First-principles data

the reaction Ti(CH3CH(CH3)O)4(NH2)* → Ti(CH3CH(CH3)O)4(NH)* + H* on N/Ti-terminated TiN(100) was studied in RPBE//rev-vdW-DF2 (remark: this method puts whole depositions too far uphill), where its ΔE_rxn (species adsorbed separately) equals 0.88 eV.
The reaction [C2H2N3]* + HfCp(NMe2)3 → NMe2* + [C2H2N3]Hf(C5H5)(NMe2)2 (HfCp(NMe2)3 = (cyclopentadienyl)tris(dimethylamido)hafnium) at a full inhibitor layer of 1,2,4-triazole (bound by triazole + OH* → C2H2N3* + H2O; 3.4 per nm²) on amorphous SiO₂ surface with an OH density of 4.1 nm⁻² (supercell area of 1.45 nm²) was studied in HSE06-D3(BJ)//r2SCAN+rVV10 (remark: not checked against measurements; one patch of a glass that a learned potential made; the separated products may be too high; the slab has a lower form), where its reaction energy including product desorption, relative to the separated reactants equals -0.71 eV.
Within rev-vdW-DF2, CH₂CH* → CH₂* + CH* on W(110) (remark: not checked against measurements) is found to have a ΔE_rxn (species adsorbed separately) of -0.62 eV.
Within optB88-vdW//rev-vdW-DF2, the reaction Ru(CH2CHCHCH2)(PhEt)* → Ru(CH2CHCHCH)(PhEt)* + H* on Ru(10-15) (PhEt: ethylbenzene) (remark: this method puts whole depositions too far uphill) is found to have a ΔE_rxn (species adsorbed separately) of -1.45 eV.
The reaction Cl* + H* → HCl(g) (recombinative desorption) at the two atoms of one dimer (Si-Cl and Si-H) on otherwise clean Si(001)-2×1 (2.36 nm² cell) was studied in r2SCAN+rVV10 (remark: not checked against measurements), where its energy of reaction to the separated products equals 2.92 eV.
Within r2SCAN+rVV10, the etch step HBr(g) → Br (on 3 Co) + H (on 3 Co) (HBr breaking its H-Br bond) on clean Co(0001) slab (cell area 0.84 nm²) (remark: not checked against measurements) is found to have an E(product) − E(separated reactants) of -2.55 eV.
the reaction C2H5* → CH3CH* + H* on Si-terminated MnP-type RhSi(011) (axes b < a < c) was studied in r2SCAN+rVV10//rev-vdW-DF2 (remark: not checked against measurements), where its ΔE_rxn (species adsorbed separately) equals 0.73 eV.
Within ωB97M-V//r2SCAN+rVV10, the etch step HF(g) → F (on 1 Hf) + H (on 1 O) (HF splitting its H-F bond, starting over Hf and O) on hydroxylated monoclinic HfO2(-111), with 2.3 terminal OH and 2.3 bridging OH per nm² (1.31 nm² cell) (remark: not checked against measurements) is found to have an E(product) − E(separated reactants) of -1.69 eV.